Compound	Symmetry	Theory	Theoretical bandgap [eV]
trigonal Pb3ZrTi2O9	P-3m1, no. 164	GGA-PBE	2.13
rhombohedral ordered AlAs0.5Sb0.5	R3m, no. 160	PBE0	1.96